## TaSn2Se4Te2 [C2/m], -1% equibiaxial strain in (001)
rVV10 results
D(E) averaged from about 0.2 eV below to about 0.2 eV above E_F: 0.503 states/eV per atom
strain energy: 0.904 meV per atom
⟨σ_∥⟩ (tension positive): -0.522 GPa

## CsKAuP [P21/m]
B3LYP results
calculated band gap: 1.80 eV